First-principles data

[Y(C3H3O4)(H2O)7]2+ in water, square antiprismatic, singlet, ligand bound by 1 carboxyl O, protonated at carboxyl O; ligand, in any protonation state: malonate; B3LYP-D4/C-PCM with no outer waters; yttrium–carboxyl oxygen bond length: 2.306 Å; shortest bond distance between yttrium and an aqua ligand: 2.386 Å; longest Y–water bond distance: 2.426 Å